Calculated properties

HISS predicts that monoclinic IrRh2P3I5Cl [Cm, #8] (remark: doubtful: it includes the strain energy of another functional's geometry) has an enthalpy of mixing ΔH_mix from the P31m end members Rh3P3I5Cl and Ir3P3I5Cl of -2.112 meV atom⁻¹.